{"compound": "CaSrO2", "space_group": "P4/mmm", "method": "AM05", "maximum phonon frequency at Γ (simulation cell) [cm^-1]": 374.2, "mixing energy relative to SrO and CaO in the Fm-3m structure [meV/atom]": 52.38}
{"compound": "Al3InBa", "space_group": "F222", "method": "PBEsol", "maximum phonon frequency at Γ (simulation cell) [cm^-1]": 349.2}
{"compound": "MoKCs2BrF5", "space_group": "I4mm", "method": "r2SCAN", "maximum phonon frequency at Γ (simulation cell) [cm^-1]": 478.0}
{"compound": "Ga4SiGeS2", "space_group": "I-4", "method": "HSE06", "maximum phonon frequency at Γ (simulation cell) [cm^-1]": 398.6, "mixing energy relative to Ga2GeS and Ga2SiS in the I-42d structure [meV/atom]": 0.364}
{"compound": "AgAuCuPSe4", "space_group": "I-4", "method": "r2SCAN", "maximum phonon frequency at Γ (simulation cell) [cm^-1]": 350.3}
{"compound": "InAlLa2O6", "space_group": "R-3", "method": "r²SCAN+D4", "maximum phonon frequency at Γ (simulation cell) [cm^-1]": 712.5}
{"compound": "ScF3", "space_group": "Pm-3m", "method": "r2SCAN", "maximum phonon frequency at Γ (simulation cell) [cm^-1]": 643.9}
{"compound": "Na3H2F", "space_group": "P-3m1", "method": "r2SCAN", "maximum phonon frequency at Γ (simulation cell) [cm^-1]": 955.5}